We ran DFT (r2SCAN) on YAgMgF6 [P42nm] (remark: has imaginary modes) and found that its most imaginary phonon frequency is -11 cm-1, its highest phonon frequency is 545 cm-1 and its highest longitudinal phonon frequency at gamma is 545 cm-1.

We ran r2SCAN+U on Sr₃Sn₂MoO₉ [C2/m] (remark: has imaginary modes) and found that its most imaginary phonon frequency is -140 cm-1 and its highest phonon frequency is 841 cm-1.

When Ba₅Si₈O₂₁ [C2/c] is calculated with DFT (r2SCAN) (remark: has imaginary modes), the most imaginary phonon frequency is -58 cm-1, the highest phonon frequency is 1201 cm-1 and the highest longitudinal phonon frequency at gamma is 1201 cm-1.

When vanadium oxydibromide [Immm] is calculated with r2SCAN+U+rVV10 (remark: has imaginary modes), the most imaginary phonon frequency is -344 cm-1, the highest phonon frequency is 858 cm-1 and the highest longitudinal phonon frequency at gamma is 658 cm-1.

When Sn₂Ta₂O₇ [Fd3̄m] is calculated with DFT (r2SCAN) (remark: has imaginary modes), the most imaginary phonon frequency is -268 cm-1 and the highest phonon frequency is 864 cm-1.

We ran DFT (r2SCAN) on ZrCo6Ge6 [P6/mmm] (remark: has imaginary modes) and found that its most imaginary phonon frequency is -63 cm-1 and its highest phonon frequency is 361 cm-1.

We ran DFT (r2SCAN) on Ba₂LaCu₂VO₈ [P4/mmm] (remark: has imaginary modes) and found that its most imaginary phonon frequency is -426 cm-1.

We ran DFT (r2SCAN) on DyAgSe₂ [I4₁md] (remark: has imaginary modes) and found that its most imaginary phonon frequency is -51 cm-1, its highest phonon frequency is 218 cm-1 and its highest longitudinal phonon frequency at gamma is 218 cm-1.